Computed values

## Nb3CuO8 in No. 1
GGA-PBEsol results
energy of formation: -2.40 eV/atom

## Pt3Mg4H4(1 1 2) in No. 139
r²SCAN results
work function: 4.17 eV

## MgBa3Te2S3 in No. 176
HSEsol results
energy of formation: -1.85 eV/atom

## AuZnAgSiTe4 in No. 82
r²SCAN results
shear modulus: 19 GPa
Young's modulus: 51 GPa

## RuSnCrO6 in No. 102
r2SCAN+U results
bulk modulus: 220 GPa

## chalcopyrite SnMgP2
r2SCAN+rVV10 results
calculated band gap: 1.78 eV

## herzenbergite (SnS), temperature: 600, bands: hse06, carriers: holes, doping: 19
phonons at Γ and the response to a field (r2SCAN+rVV10) results
static permittivity, as AMSET was given it: 27.6
polar phonon's effective energy: 32 meV

## BF6P(1 0 1) in No. 1
r2SCAN+rVV10 results
surface energy: 0.10 J/m2